{"compound": "amorphous In-Ga-Zn oxide (In:Ga:Zn = 2:1:1)", "system": "O atom (bonded to 1 Ga and 3 Zn; 2.33 Å from the defect) at interstitial H (charge -1; as H on metal; nearest metals In at 1.8 Å, Zn at 1.9 Å, Zn at 1.9 Å, Zn at 2.3 Å and Ga at 3.2 Å)", "method": "HSE06 on r2SCAN geometries", "remark": "such values missed their lab check; a learned potential made the glass; usually not the lowest form at this charge", "¹⁷O QCC (C_Q) [MHz]": 3.86}
{"compound": "a-InZnO (In:Zn = 1:1)", "system": "O atom (bonded to 3 In and 1 Zn; 3.50 Å from the defect) at an O vacancy (charge 0; the missing O was bonded to 3 In and 1 Zn; nearest metals Zn at 1.8 Å, In at 2.0 Å, In at 2.5 Å, In at 2.7 Å and Zn at 2.8 Å)", "method": "r²SCAN", "remark": "such values missed their lab check; a learned potential made the glass", "¹⁷O QCC (C_Q) [MHz]": -3.60, "EFG asymmetry parameter η": 0.55}
{"compound": "amorphous phase of In-Ga-Zn-O with 4:2:3 cation stoichiometry", "system": "O atom (bonded to 2 In and 2 Zn; 3.89 Å from the defect) at interstitial H (charge -1; as H on metal; nearest metals In at 2.0 Å, In at 2.0 Å, In at 2.3 Å, Zn at 3.0 Å and Zn at 3.0 Å)", "method": "LAK on r2SCAN geometries", "remark": "such values missed their lab check; a learned potential made the glass; usually not the lowest form at this charge; includes a lasting rearrangement of the glass", "¹⁷O QCC (C_Q) [MHz]": -1.66}
{"compound": "a-InZnO (In:Zn = 1:5)", "system": "O atom (bonded to 1 In and 3 Zn at 1.97 to 2.15 Å), quenched structure 1, no defects", "method": "r²SCAN", "remark": "such values missed their lab check; a learned potential made the glass", "¹⁷O QCC (C_Q) [MHz]": 2.24, "EFG asymmetry parameter η": 0.81}
{"compound": "amorphous phase of In-Ga-Zn-O with 5:1:3 cation stoichiometry", "system": "O atom (bonded to 4 In; 3.70 Å from the defect) at interstitial H (charge +1; as a hydroxyl; nearest metals Zn at 2.4 Å, In at 2.6 Å, Ga at 2.6 Å, In at 2.8 Å and In at 3.1 Å)", "method": "r²SCAN", "remark": "such values missed their lab check; a learned potential made the glass", "¹⁷O QCC (C_Q) [MHz]": -0.53, "EFG asymmetry parameter η": 0.76}
{"compound": "a-InGaZnO4 obtained at a quenching rate of 3 K ps⁻¹", "system": "O atom (bonded to 2 In and 2 Ga at 1.86 to 2.40 Å), quenched structure 4, no defects", "method": "LAK on r2SCAN geometries", "remark": "such values missed their lab check; a learned potential made the glass", "¹⁷O QCC (C_Q) [MHz]": 4.27}
{"compound": "a-GaZnO (Ga:Zn = 2:1)", "system": "O atom (bonded to 3 Ga; 3.30 Å from the defect) at an O vacancy (charge 0; the missing O was bonded to 3 Ga; nearest metals Ga at 1.4 Å, Ga at 1.6 Å, Ga at 2.3 Å, Zn at 3.2 Å and Ga at 3.3 Å)", "method": "LAK on r2SCAN geometries", "remark": "such values missed their lab check; a learned potential made the glass", "¹⁷O QCC (C_Q) [MHz]": 4.09}
{"compound": "amorphous phase of In-Ga-Zn-O with 1:2:1 cation stoichiometry", "system": "O atom (bonded to 1 In, 1 Ga and 2 Zn at 1.89 to 2.20 Å), quenched structure 1, no defects", "method": "r2SCAN with semicore states", "remark": "such values missed their lab check; a learned potential made the glass", "¹⁷O QCC (C_Q) [MHz]": -2.71}
{"compound": "amorphous phase of In-Ga-Zn-O with 3:1:2 cation stoichiometry", "system": "O atom (bonded to 1 In and 3 Zn; 3.50 Å from the defect) at interstitial H (charge -1; as a hydroxyl; nearest metals Zn at 2.4 Å, Zn at 2.4 Å, Zn at 2.6 Å, In at 2.6 Å and In at 2.7 Å)", "method": "r²SCAN", "remark": "such values missed their lab check; a learned potential made the glass; it may ionize in a larger cell; metals trap two of the electrons, and in HSE06 such forms are almost never as stable as charge +1", "¹⁷O QCC (C_Q) [MHz]": 1.49, "EFG asymmetry parameter η": 0.54}
{"compound": "amorphous In-Ga-Zn oxide (In:Ga:Zn = 10:1:1)", "system": "O atom (bonded to 3 In and 1 Ga; to 2 In, 1 Ga and 1 Zn without the defect; 3.68 Å from the defect) at an O vacancy (charge +2; the missing O was bonded to 2 In and 1 Ga; nearest metals In at 2.0 Å, In at 2.2 Å, Ga at 2.3 Å, In at 3.6 Å and Zn at 3.8 Å)", "method": "LAK on r2SCAN geometries", "remark": "such values missed their lab check; a learned potential made the glass; includes a lasting rearrangement of the glass", "¹⁷O QCC (C_Q) [MHz]": 1.52}
{"compound": "a-GaZnO (Ga:Zn = 1:1)", "system": "O atom (bonded to 2 Ga and 1 Zn; 2.75 Å from the defect) at an O vacancy holding one H (charge +1; as H on metal; the missing O was bonded to 2 Ga and 2 Zn; nearest metals Ga at 1.8 Å, Zn at 2.0 Å, Ga at 2.5 Å, Zn at 2.7 Å and Zn at 2.9 Å)", "method": "LAK on r2SCAN geometries", "remark": "such values missed their lab check; a learned potential made the glass", "¹⁷O QCC (C_Q) [MHz]": -3.63}
{"compound": "amorphous In-Zn oxide (In:Zn = 5:1)", "system": "O atom (bonded to 4 In at 2.06 to 2.36 Å), defect-free, quenched sample 2", "method": "HSE06 on r2SCAN geometries", "remark": "such values missed their lab check; a learned potential made the glass", "¹⁷O QCC (C_Q) [MHz]": -2.57}
{"compound": "amorphous phase of In-Ga-Zn-O with 1:1:4 cation stoichiometry", "system": "O atom (bonded to 1 Ga and 3 Zn; 2.84 Å from the defect) at interstitial H (charge -1; as a hydroxyl; nearest metals Zn at 2.2 Å, Zn at 2.7 Å, In at 2.7 Å, Zn at 2.7 Å and Zn at 2.8 Å)", "method": "HSE06 on r2SCAN geometries", "remark": "such values missed their lab check; a learned potential made the glass; it may ionize in a larger cell; metals trap two of the electrons, and in HSE06 such forms are almost never as stable as charge +1", "¹⁷O QCC (C_Q) [MHz]": -3.38}
{"compound": "amorphous phase of In-Ga-Zn-O with 1:1:2 cation stoichiometry", "system": "O atom (bonded to 1 In, 1 Ga and 2 Zn; to 1 In, 1 Ga and 1 Zn without the defect; 3.84 Å from the defect) at interstitial H (charge +1; as a hydroxyl; nearest metals Zn at 2.3 Å, Zn at 2.5 Å, Ga at 2.5 Å, In at 2.9 Å and Ga at 3.0 Å)", "method": "LAK on r2SCAN geometries", "remark": "such values missed their lab check; a learned potential made the glass", "¹⁷O QCC (C_Q) [MHz]": 2.19}
{"compound": "amorphous Ga2O3", "system": "O atom (bonded to 3 Ga; 3.81 Å from the defect) (the lower in coupling of 2 such) at interstitial H (charge +1; as a hydroxyl; nearest metals Ga at 2.3 Å, Ga at 2.4 Å, Ga at 2.5 Å, Ga at 2.7 Å and Ga at 3.1 Å)", "method": "HSE06 on r2SCAN geometries", "remark": "such values missed their lab check; a learned potential made the glass", "¹⁷O QCC (C_Q) [MHz]": -3.82}
{"compound": "amorphous phase of In-Ga-Zn-O with 2:2:1 cation stoichiometry", "system": "O atom (bonded to 1 In and 2 Ga; 3.73 Å from the defect) at interstitial H (charge -1; as a hydroxyl; nearest metals In at 2.6 Å, Ga at 2.7 Å, In at 2.8 Å, In at 2.9 Å and In at 2.9 Å)", "method": "r²SCAN", "remark": "such values missed their lab check; a learned potential made the glass; the structure isn't a minimum in HSE06; metals trap two of the electrons, and in HSE06 such forms are almost never as stable as charge +1; includes a lasting rearrangement of the glass", "¹⁷O QCC (C_Q) [MHz]": -2.78, "EFG asymmetry parameter η": 0.71}
{"compound": "amorphous phase of In-Ga-Zn-O with 4:1:1 cation stoichiometry", "system": "O atom (bonded to 3 In at 2.10 to 2.15 Å), quenched structure 1, no defects", "method": "LAK on r2SCAN geometries", "remark": "such values missed their lab check; a learned potential made the glass", "¹⁷O QCC (C_Q) [MHz]": 5.23}
{"compound": "amorphous phase of In-Ga-Zn-O with 3:1:1 cation stoichiometry", "system": "O atom (bonded to 1 In and 2 Ga at 1.84 to 2.22 Å), quenched structure 2, no defects", "method": "LAK on r2SCAN geometries", "remark": "such values missed their lab check; a learned potential made the glass", "¹⁷O QCC (C_Q) [MHz]": 3.19}
{"compound": "amorphous phase of In-Ga-Zn-O with 5:1:6 cation stoichiometry", "system": "O atom (bonded to 1 In, 1 Ga and 2 Zn; 3.29 Å from the defect) at an O vacancy (charge +2; the missing O was bonded to 1 In, 1 Ga and 2 Zn; nearest metals In at 2.2 Å, Zn at 2.6 Å, Zn at 2.8 Å, Ga at 2.9 Å and Zn at 3.0 Å)", "method": "r²SCAN", "remark": "such values missed their lab check; a learned potential made the glass; the structure isn't a minimum in HSE06; the sign means little, as η is near 1", "¹⁷O QCC (C_Q) [MHz]": 3.23, "EFG asymmetry parameter η": 0.91}
{"compound": "a-InGaO (In:Ga = 1:5)", "system": "O atom (bonded to 1 In and 2 Ga at 1.81 to 2.20 Å), quenched structure 1, no defects", "method": "r²SCAN", "remark": "such values missed their lab check; a learned potential made the glass", "¹⁷O QCC (C_Q) [MHz]": -4.47, "EFG asymmetry parameter η": 0.35}
{"compound": "amorphous phase of In-Ga-Zn-O with 1:3:2 cation stoichiometry", "system": "O atom (bonded to 1 In and 2 Ga; 3.37 Å from the defect) at interstitial H (charge -1; as a hydroxyl; nearest metals Zn at 2.5 Å, In at 2.7 Å, Ga at 2.8 Å, In at 2.8 Å and In at 3.0 Å)", "method": "LAK on r2SCAN geometries", "remark": "such values missed their lab check; a learned potential made the glass; metals trap two of the electrons, and in HSE06 such forms are almost never as stable as charge +1; includes a lasting rearrangement of the glass", "¹⁷O QCC (C_Q) [MHz]": 4.54}
{"compound": "a-InZnO (In:Zn = 1:3)", "system": "O atom (bonded to 4 Zn; 3.80 Å from the defect) at interstitial H (charge -1; as a hydroxyl; nearest metals Zn at 2.0 Å, Zn at 2.2 Å, Zn at 2.6 Å, In at 2.6 Å and Zn at 2.7 Å)", "method": "r²SCAN", "remark": "such values missed their lab check; a learned potential made the glass; it may ionize in a larger cell; metals trap two of the electrons, and in HSE06 such forms are almost never as stable as charge +1", "¹⁷O QCC (C_Q) [MHz]": 1.99, "EFG asymmetry parameter η": 0.38}
{"compound": "a-GaZnO (Ga:Zn = 1:5)", "system": "O atom (bonded to 1 Ga and 3 Zn; 2.85 Å from the defect) at an O vacancy holding two H (charge +2; as one H on metal and a hydroxyl; the missing O was bonded to 2 Ga and 1 Zn; nearest metals Ga at 1.4 Å, Zn at 1.9 Å, Ga at 2.3 Å, Zn at 3.6 Å and Zn at 3.6 Å)", "method": "LAK on r2SCAN geometries", "remark": "such values missed their lab check; a learned potential made the glass; includes a lasting rearrangement of the glass", "¹⁷O QCC (C_Q) [MHz]": 3.51}
{"compound": "amorphous In-Ga-Zn oxide (In:Ga:Zn = 1:3:6)", "system": "O atom (bonded to 1 In and 3 Zn; 3.38 Å from the defect) at interstitial H (charge +1; as a hydroxyl; nearest metals Zn at 2.4 Å, Zn at 2.5 Å, Zn at 2.7 Å, Ga at 2.9 Å and In at 2.9 Å)", "method": "r²SCAN", "remark": "such values missed their lab check; a learned potential made the glass", "¹⁷O QCC (C_Q) [MHz]": 3.68, "EFG asymmetry parameter η": 0.86}
{"compound": "amorphous In-Ga oxide (In:Ga = 1:1)", "system": "O atom (bonded to 1 In and 2 Ga at 1.85 to 2.10 Å), defect-free, quenched sample 3", "method": "HSE06 on r2SCAN geometries", "remark": "such values missed their lab check; a learned potential made the glass", "¹⁷O QCC (C_Q) [MHz]": 5.82}